Simulation summary

Crystal, measured, Method, Crystal density [g/cm³], Decomposition energy ΔE_d (compound minus competing phases) [meV atom⁻¹], Crystal binding energy relative to isolated atoms [eV per atom]
hexagonal Li2O2, "density = 2.31 g/cm³ (hexagonal, 298 K)", DFT (r2SCAN), 2.39, -34, 3.74